DFT results

corundum-type V2O3 [R-3c] | PW91 | highest spin moment of any atom 0.957 μB [experiment: ordered moment = 1.2 μB (for V)]
SrPbTi2O6 [P4/mmm], in the unit cell of SrPbSn2O6 | optB88-vdW (remark: doubtful) | directionally averaged hole effective mass (harmonic mean) 1.614 mₑ
Ge2VSbTe5 [P3m1], -1.6% biaxial strain in the (0001) plane | r2SCAN | DOS within ~0.2 eV of EF 0.392 states/eV per atom | DOS spin polarization near EF 85.71 % | highest spin moment of any atom 2.301 μB
TiSi2O6 [C222], in the unit cell of SnSi2O6 | PBEsol | CBM effective mass 2.84 mₑ
Bi4TeSe3 [R-3m], (0001) in-plane biaxial strain of -1% | LDA | atomic volume 27.9 Å³ per atom
Pb4SnSe4Te [R3m], (0001) in-plane biaxial strain of -1.5% | GFN1-xTB (tight binding) | atomic volume 25.7 Å³ per atom
L12 AuAg3 [Pm-3m] | CHGNet 0.3.0 (machine-learned potential) | lowest Γ-point phonon frequency excluding acoustic modes (imaginary reported as negative) 67.63 cm⁻¹
HfTiO4 [Cm], uniaxial strain ε = +2% along [010] | PBE (remark: doubtful) | directionally averaged hole effective mass (harmonic mean) 6.463 mₑ